Q: What does RPBE//r2SCAN+rVV10 give for the reaction La-O-H* + LaCp3 → La-O-La(C5H5)2* + CpH (next cycle's ligand exchange; following O-H* + LaCp3 → O-La(C5H5)2* + CpH and then O-La(C5H5)2* + H2O → O-La(C5H5)(OH)* + CpH and then O-La(C5H5)(OH)* + H2O → O-La(OH)2* + CpH; the grafted La is bonded to two O and two OH of the surface) on α-cristobalite SiO₂(101) surface with 4.9 single silanol groups/nm² (cell area 1.63 nm²) (remark: r2SCAN+rVV10 missed its lab check on barriers; a higher saddle may lie on the way; the reference surface relaxed to a lower form; the starting fragment isn't quite the equation's)?
A: The activation barrier (from the adsorbed state) is 1.14 eV, the transition-state energy (relative to the separated reactants) is 0.92 eV and the reverse barrier (from the adsorbed products) is 0.72 eV.

Q: What does r2SCAN+rVV10 give for the reaction O-H* + In(acac)3 → O-In(acac)2* + Hacac (first ligand exchange) on hydroxylated wurtzite ZnO(0001) surface with a bridging OH density of 5.6 nm⁻² (1.08 nm² supercell) (remark: this method missed its lab check on barriers; a higher saddle may lie on the way; crowded by its periodic images; the polar slab has an unscreened field)?
A: The activation barrier (from the adsorbed state) is 1.00 eV, the transition-state energy (relative to the separated reactants) is -1.82 eV and the reverse barrier (from the adsorbed products) is 0.09 eV.

Q: What does HSE06-D3(BJ)//r2SCAN+rVV10 give for the etch step H2O2(g) → H2O (near the surface, with no covalent bond to it) + O (on the site's own Si and its neighbour H), with the surface's Si-H (the named bond) parted (the first reaction of H2O2 near the Si-H end group's bond of (*Si)(*SiH)2SiH) on Si(110), with one H on each top Si atom (1.25 nm² cell) (remark: r2SCAN+rVV10 missed its lab check on barriers; another bond may react more easily)?
A: The activation barrier (from the adsorbed state) is 1.20 eV, the transition-state energy (relative to the separated reactants) is 1.02 eV, the reverse barrier is 5.45 eV and the overall barrier (largest rise from any state to a later one) is 1.20 eV.

Q: What does ωB97M-V//r2SCAN+rVV10 give for the reaction PH3(g) → PH2* + H* (dissociative adsorption; PH2 goes to the Ga atom and H to the N atom) at two bonded surface atoms (bare Ga and bare N) on unpassivated clean GaN(101̄0) surface (1.32 nm² supercell) (remark: r2SCAN+rVV10 missed its lab check on barriers)?
A: The activation barrier (from the adsorbed state) is 1.03 eV, the transition-state energy (relative to the separated reactants) is 0.05 eV and the reverse barrier is 2.47 eV.